Calculated properties

Calculations on orthorhombic SiCP2 (No. 31) with r²SCAN+D3(BJ) yield a density of 2.914 g/cm3, an average nearest-neighbor distance ⟨d_NN⟩ of 1.888 Å, a cell parameter a of 3.221 Å, a lattice parameter b of 5.495 Å and a c of 6.569 Å. Calculations on tetragonal Ba2Y2O4IBr (No. 99) with HSE yield a density of 5.104 g/cm3, an average nearest-neighbor distance ⟨d_NN⟩ of 2.569 Å, a cell parameter a of 4.108 Å, a c of 27.89 Å and a ⟨d⟩ from the Ba site to its 4 NNs of 2.528 Å. With GGA-PBEsol, we obtain for orthorhombic AsSbSTe2 (No. 44) a density of 6.179 g/cm3, an average nearest-neighbor distance ⟨d_NN⟩ of 2.775 Å, a cell parameter a of 3.898 Å, a lattice parameter b of 6.040 Å, a c of 22.10 Å and a ⟨d⟩ from the As site to its 6 NNs of 2.884 Å. Calculations on trigonal SnHg3STe3 (No. 156) with GGA-PBEsol yield a density of 7.148 g/cm3, an average nearest-neighbor distance ⟨d_NN⟩ of 2.761 Å, a cell parameter a of 4.682 Å, a c of 13.89 Å and a ⟨d⟩ from the Hg site to its 4 NNs of 2.820 Å. Calculations on Ti2Ni2Zn3 (C2/m) with r²SCAN yield a density of 7.100 g/cm3, an average nearest-neighbor distance ⟨d_NN⟩ of 2.417 Å, a cell parameter a of 8.379 Å, a lattice parameter b of 3.990 Å, a c of 6.096 Å and a conventional unit-cell parameter β of 110.1 deg. With r²SCAN, we obtain for orthorhombic Cu5Al6 (No. 71) a density of 5.314 g/cm3, an average nearest-neighbor distance ⟨d_NN⟩ of 2.516 Å, a cell parameter a of 4.112 Å, a lattice parameter b of 5.926 Å, a c of 12.30 Å and a mean first-shell distance at the Cu site of 2.684 Å. With r²SCAN, we obtain for monoclinic Mg6S4SeTe (No. 8) a density of 2.672 g/cm3, an average nearest-neighbor distance ⟨d_NN⟩ of 2.486 Å, a cell parameter a of 21.43 Å, a lattice parameter b of 4.134 Å, a c of 7.146 Å and a conventional unit-cell parameter β of 109.3 deg. Calculations on triclinic C8H5FN2O6 (No. 2) with rVV10 yield a density of 1.764 g/cm3, an average nearest-neighbor distance ⟨d_NN⟩ of 1.219 Å, a cell parameter a of 4.805 Å, a lattice parameter b of 9.212 Å, a c of 10.83 Å and a mean first-shell distance at the F site of 1.344 Å. Calculations on Sr6IrO (P-31m) with r²SCAN yield a density of 3.783 g/cm3, an average nearest-neighbor distance ⟨d_NN⟩ of 2.706 Å, a cell parameter a of 7.230 Å, a c of 7.116 Å and a ⟨d⟩ from the Sr site to its 2 NNs of 2.775 Å. Calculations on cubic CoCu (No. 221) with GGA-PBEsol yield a density of 9.362 g/cm3, an average nearest-neighbor distance ⟨d_NN⟩ of 2.416 Å, a cell parameter a of 2.790 Å and a ⟨d⟩ from the Cu site to its 8 NNs of 2.416 Å. Calculations on rhombohedral In2Sn3S3Te3 (No. 160) with r²SCAN+rVV10 yield a density of 5.793 g/cm3, an average nearest-neighbor distance ⟨d_NN⟩ of 2.791 Å, a cell parameter a of 4.119 Å, a c of 62.31 Å and a ⟨d⟩ from the Sn site to its 3 NNs of 2.760 Å. Calculations on rhombohedral ZnSiO3 (No. 161) with GGA-PBEsol yield a density of 5.566 g/cm3, an average nearest-neighbor distance ⟨d_NN⟩ of 1.824 Å, a cell parameter a of 4.858 Å, a c of 12.39 Å and a ⟨d⟩ from the Si site to its 6 NNs of 1.809 Å. Measurements on ZnSiO3 (ilmenite, R-3) find a density of 5.253 g/cm³ (X-ray density, powder X-ray diffraction).